First-principles data

Cu6CrO8 (space group Fm-3m) / OFR2 / near-Fermi-level density of states (DOS, window half-width ≈ 0.4 eV): 0.378 states/eV per atom / spin polarization near the Fermi level: -1.72 % / largest on-site spin moment: 2.286 μ_B
monoclinic tantalum molybdenum carbide (Ta2Mo4C3) (space group C2/m, No. 12), neutral molybdenum self-interstitial, 27 atoms per supercell / rMS-RPBEl / near-Fermi-level density of states (DOS, window half-width ≈ 0.4 eV): 0.478 states/eV per atom